Calculated properties

## Al on the Si site at the (112)[1-10] symmetric tilt grain boundary in C11b MoSi₂, substitutional at the most open Si site, one solute per 0.82 nm²
r2SCAN results
remark: not checked against measurements
segregation energy E_seg (zero: solute substituting in bulk MoSi₂, negative: bound): -0.04 eV